The Va$_\text{O}$ (q = 0) defect (4-fold site) in CaPdO$_{3}$ [Cmcm] (30-atom supercell, referenced to the pure elements) was studied in WC (remark: doubtful: it includes the strain energy of another functional's geometry), where its formation enthalpy equals 2.2 eV. A neutral O vacancy (site 6 of 6) in CdZn5O6 [Cm] (24-atom cell, from the pure elements) was studied in PBEsol+D3(BJ) (remark: doubtful: it includes the strain energy of another functional's geometry), where its formation enthalpy equals 4.6 eV. Within LDA, the Bi$_\text{Mo}$ (q = 0) defect in MoBiF$_{6}$ [R$\bar{3}$] (32-atom supercell, referenced to the pure elements) (remark: doubtful: it includes the strain energy of another functional's geometry) is found to have a formation enthalpy of -0.4 eV. Within MACE-MPA-0 (machine-learned potential), a neutral Fe vacancy in Fe4Pt3Pd [P4/mmm] (32-atom cell, from the pure elements) is found to have a formation enthalpy of 1.3 eV. Within PET-OMat-S (machine-learned potential), the Zr$_\text{Co}$ (q = 0) defect (site 1 of 4) in Zr$_{3}$Co$_{8}$Ni [Cm] (36-atom supercell, referenced to the pure elements) is found to have a formation enthalpy of 0.7 eV. Within r2SCAN, a neutral Fe vacancy in CoFe [P-6m2] (36-atom cell, Co-rich) is found to have a formation enthalpy of 1.4 eV. The Va$_\text{Se}$ (q = 0) defect (next to 4 Cd) in Cd$_{7}$ZnS$_{6}$Se$_{2}$ [P3m1] (48-atom supercell, referenced to the pure elements) was studied in PBEsol, where its formation enthalpy equals 2.3 eV. The Va$_\text{W}$ (q = 0) defect (site 1 of 2) in Cr$_{2}$TiW$_{2}$N$_{5}$ [P3m1] (40-atom supercell, referenced to the pure elements) was studied in PBEsol (remark: doubtful: the cells may be in different spin or electronic states, so their differences needn't come from the stated change), where its formation enthalpy equals 1.9 eV. Within r2SCAN, the Zr$_\text{Rh}$ (q = 0) defect (site 3 of 3) in La$_{2}$ZrRh$_{4}$Sb$_{3}$ [P$\bar{4}$m2] (30-atom supercell, referenced to the pure elements) is found to have a formation enthalpy of 3.4 eV. Within LDA, a neutral Sn vacancy (site 2 of 2) in Sn3Si3N8 [C2] (28-atom cell, from the pure elements) (remark: doubtful: it includes the strain energy of another functional's geometry) is found to have a formation enthalpy of 8.7 eV. Within r2SCAN, the Va$_\text{Pd}$ (q = 0) defect (next to 4 Cu, 6 Pd and 4 Zn) in Pd$_{3}$CuZn$_{2}$ [P4/mmm] (24-atom supercell, referenced to the pure elements) is found to have a formation enthalpy of 1.5 eV. The Va$_\text{Cu}$ (q = 0) defect in pyrite-type copper disulphide (24-atom cell, S-rich growth conditions) was studied in PBEsol, where its formation enthalpy equals 0.5 eV. The Ag$_\text{i}$ (q = 0) defect in SrAgIn$_{2}$Sn [I4mm] (25-atom supercell, referenced to the pure elements) was studied in r2SCAN, where its formation enthalpy equals 1.6 eV. Within PBEsol, the Ti$_\text{Mo}$ (q = 0) defect in Ti$_{4}$NbMo$_{3}$C$_{4}$ [R3m] (24-atom supercell, referenced to the pure elements) is found to have a formation enthalpy of -0.9 eV. Within MS-B86bl, the Va$_\text{Ti}$ (q = 0) defect (site 4 of 5) in Ti$_{5}$V$_{3}$C$_{4}$ [Cm] (36-atom supercell, referenced to the pure elements) (remark: doubtful: it includes the strain energy of another functional's geometry) is found to have a formation enthalpy of 4.7 eV. Within PET-OMat-S (machine-learned potential), the Va$_\text{Te}$ (q = 0) defect in magnesium telluride [P4$_{2}$/mnm] (32-atom cell, Mg-rich growth conditions) is found to have a formation enthalpy of 1.8 eV. Within MACE-MPA-0+D3(BJ) (machine-learned potential), the Va$_\text{N}$ (q = 0) defect (site 2 of 7) in Y$_{3}$Sc$_{2}$In$_{2}$N$_{7}$ [Imm2] (28-atom supercell, referenced to the pure elements) is found to have a formation enthalpy of 2.4 eV. A neutral W-on-V antisite in VW4CN4 [P3m1] (40-atom cell, from the pure elements) was studied in PBEsol, where its formation enthalpy equals 2.1 eV. Within r2SCAN, the Va$_\text{Ca}$ (q = 0) defect in CaCuF$_{6}$ [R$\bar{3}$] (32-atom supercell, referenced to the pure elements) is found to have a formation enthalpy of 13.8 eV. Within MS0, a neutral Se vacancy in LiAgAl2Se4 [I-4] (32-atom cell, from the pure elements) (remark: doubtful: it includes the strain energy of another functional's geometry) is found to have a formation enthalpy of 3.3 eV. Within r2SCAN, the Ba$_\text{i}$ (q = 0) defect in Ba$_{2}$SrB$_{2}$O$_{6}$ [C2/m] (33-atom supercell, referenced to the pure elements) is found to have a formation enthalpy of 5.0 eV. Within PBEsol, the Va$_\text{B}$ (q = 0) defect in TlCoB$_{2}$O$_{6}$ [R$\bar{3}$] (30-atom supercell, referenced to the pure elements) is found to have a formation enthalpy of 7.5 eV. Within GAM, the Va$_\text{C}$ (q = 0) defect (next to 6 Ti) in Ti$_{5}$TaAl$_{2}$C$_{4}$ [P$\bar{3}$m1] (48-atom supercell, referenced to the pure elements) (remark: doubtful: it includes the strain energy of another functional's geometry) is found to have a formation enthalpy of 1.1 eV. Within r2SCAN, a neutral Ga-on-In antisite (site 2 of 2) in In2Ga3N5 [Cm] (30-atom cell, from the pure elements) is found to have a formation enthalpy of -1.4 eV. Within MS2, the Va$_\text{Ru}$ (q = 0) defect in RuRh$_{2}$ [P$\bar{3}$m1] (27-atom cell, Ru-rich growth conditions) (remark: doubtful: it includes the strain energy of another functional's geometry) is found to have a formation enthalpy of 2.5 eV. Within r2SCAN, the Ir$_\text{Zn}$ (q = 0) defect (site 2 of 2) in TaIrZn$_{2}$ [I$\bar{4}$m2] (32-atom supercell, referenced to the pure elements) is found to have a formation enthalpy of -0.4 eV. The O$_\text{i}$ (q = 0) defect in LaCu$_{4}$P$_{3}$ [P4/mmm] (32-atom supercell, referenced to the pure elements) was studied in SOGGA (remark: doubtful: it includes the strain energy of another functional's geometry), where its formation enthalpy equals -1.7 eV. Within r2SCAN, the Ca$_\text{Ag}$ (q = 0) defect in Ca$_{2}$Ag [Pnma] (24-atom cell, Ca-rich growth conditions) is found to have a formation enthalpy of 1.1 eV. The Va$_\text{Au}$ (q = 0) defect in Au$_{3}$VSe$_{4}$ [P$\bar{4}$3m] (32-atom supercell, referenced to the pure elements) was studied in SevenNet-l3i5 (machine-learned potential), where its formation enthalpy equals -0.3 eV. A neutral Ge-on-Cu antisite (5-fold site) in CaCu2GaGe [Imm2] (25-atom cell, from the pure elements) was studied in MACE-MPA-0 (machine-learned potential), where its formation enthalpy equals -0.3 eV. The Mg$_\text{Pt}$ (q = 0) defect (next to 4 Mg and 5 Sc) in MgSc$_{3}$Pt$_{2}$ [Pmc2$_{1}$] (24-atom supercell, referenced to the pure elements) was studied in optB88-vdW (remark: doubtful: it includes the strain energy of another functional's geometry), where its formation enthalpy equals 3.6 eV. A neutral Mg vacancy (14-fold site) in Mg2Pd [I41/amd] (48-atom cell, Mg-rich) was studied in optB88-vdW (remark: doubtful: it includes the strain energy of another functional's geometry), where its formation enthalpy equals 1.4 eV.